formula & space group & case & functional & remark & result \\
\hline
AlAs (space group F-43m) doped with 6.8×10²⁰ cm⁻³ Mg occupying 3.12% of the Al sublattice & - & periodically repeated neutral dopants, lattice constants fixed at the undoped r2SCAN values, no SOC & r2SCAN & the same calculation in HSE06 missed its lab check & computed bandgap shift upon doping, measured between the host-like band edges -0.024 eV \\
ZrN & Fm-3m & cleavage on the (210) plane, cut between atomic planes 1.03 Å apart, with Zr and N outermost on both sides & r2SCAN & r2SCAN probably overstates the clean faces' magnetism & cleavage stress σ at an opening of 1.05 Å (unrelaxed) 26.3 GPa; cleavage stress σ at an opening of 1.4 Å (unrelaxed) 17.5 GPa; cleavage stress σ at an opening of 1.9 Å (unrelaxed) 8.40 GPa; cleavage stress σ at an opening of 2.6 Å (unrelaxed) 3.56 GPa; cleavage stress σ at an opening of 3.6 Å (unrelaxed) 1.51 GPa \\